Crystal, System, Functional, Remark, Result
Si(001) surface covered with SiO2, "Si dangling bond (backed by three Si, a model of the Pb1 centre) with B in place of the Si near the interface, at a depth of 0.7 Å in the Si from interface 2", DFT-r2SCAN, one site in one model; the same calculation in HSE06 missed its lab check, "trap energy E_T − E_V for the 0/-1 transition, referenced to the Si valence band 0.61 eV"
nitrogen vacancy (V_N) in the vicinity of the Si3N4/Si(001) interface, "z = 2.1 Å into a-Si3N4 (z = 0 at interface 1), bonding neighbors: 3 Si", TASK, one site in one model; the same calculation in HSE06 missed its lab check, "trap energy E_T − E_V for the +1/0 transition, referenced to the Si valence band 0.41 eV"
O vacancy near the interfaces of HfO2 over SiO2 on Si(001), "2.1 Å into the amorphous SiO2 from interface 2, the first interface of SiO2 with HfO2, at a site bonded to 2 Si", DFT-HSE06, one site in one model; one charge is only metastable; includes a wider rearrangement of the stack; this method missed its lab check, "trap energy E_T − E_V for the +2/0 transition, referenced to the Si valence band -0.13 eV; distance of the (+2/0) trap level below E_C of Si 1.25 eV; +2/0 trap level above the valence band edge of amorphous SiO2 3.53 eV; thermodynamic transition level (+2/0), energy below the conduction band minimum of amorphous SiO2 3.95 eV; +2/0 trap level above the valence band edge of amorphous HfO2 3.07 eV; thermodynamic transition level (+2/0), energy below the conduction band minimum of amorphous HfO2 2.49 eV"
interstitial H near the interfaces of Hf0.5Zr0.5O2 on an interfacial SiO2 layer on Si(001), "6.5 Å from interface 1 into the Si, upper Si(001)–SiO2 interface, q = +1: bonded to 2 Si, q = -1: bonded to 1 Si", HISS, one site in one model; a metastable level in HSE06; its depth differs with its charge; the same calculation in HSE06 missed its lab check, "trap energy E_T − E_V for the +1/0 transition, referenced to the Si valence band 1.16 eV"
interstitial H near the interface of Si4O5N2 on Si(001), "1.3 Å into the Si from interface 1, bonded to 1 Si at charge +1, bonded to 1 Si at charge -1", HISS, one site in one model; one charge is only metastable; includes a wider rearrangement of the stack; a lower state of another sort isn't counted; its depth differs with its charge; the same calculation in HSE06 missed its lab check, "trap energy E_T − E_V for the +1/0 transition, referenced to the Si valence band 1.57 eV"
interstitial H near the interface of ZrO2/SiO2 on Si(001), "6.5 Å into the Si from interface 1, the upper (001) face of Si against SiO2, bonded to 2 Si at charge +1, bonded to 1 Si at charge -1", HISS, one site in one model; a metastable level in HSE06; the same calculation in HSE06 missed its lab check, "trap energy E_T − E_V for the 0/-1 transition, referenced to the Si valence band 0.97 eV"
a Si dangling bond (backed by two Si and one O) with Sb in place of the Si near the interface of HfO2 on Si(001), "0.5 Å into the Si from interface 1, the upper (001) face of Si against HfO2", HISS, one site in one model; a metastable level in HSE06; the same calculation in HSE06 missed its lab check, "trap energy E_T − E_V for the -1/-2 transition, referenced to the Si valence band 1.40 eV"
Si dangling bond back-bonded to three Si atoms near the interface of a Si(001)/SiO2/Al2O3 stack, "interface 4 (lower Si(001) face in contact with SiO2), 0.7 Å into the Si", DFT-HSE06, one site in one model; one charge is only metastable; this method failed its lab check, "trap energy E_T − E_V for the +1/0 transition, referenced to the Si valence band -0.02 eV; distance of the (+1/0) trap level below E_C of Si 1.14 eV; +1/0 trap level above the valence band edge of amorphous Al2O3 3.15 eV; thermodynamic transition level (+1/0), energy below the conduction band minimum of amorphous Al2O3 2.29 eV; +1/0 trap level above the valence band edge of amorphous SiO2 3.64 eV; thermodynamic transition level (+1/0), energy below the conduction band minimum of amorphous SiO2 3.84 eV"
near-interface Si DB (three Si back bonds) with extra Cl in Al2O3/Si(001), "depth 0.9 Å in the Si, upper (001) face against Al2O3, interface 1", DFT-HSE06, one site in one model; one charge is only metastable; a lower structure may be missing; the passivant also bonds to other atoms; the passivant doesn't stay bonded at the defect; the defect moves or rebonds away from this site; this method missed its lab check, "trap energy E_T − E_V for the 0/-2 transition, referenced to the Si valence band 1.36 eV"
nitrogen vacancy (V_N) in the vicinity of the Si2N2O/Si(001) interface, "z = 2.6 Å into a-Si2N2O (z = 0 at interface 2), bonding neighbors: 3 Si", TASK, one site in one model; one charge is only metastable; the defect moves or rebonds away from this site; a lower state of another sort isn't counted; the same calculation in HSE06 missed its lab check, "trap energy E_T − E_V for the 0/-1 transition, referenced to the Si valence band 1.39 eV"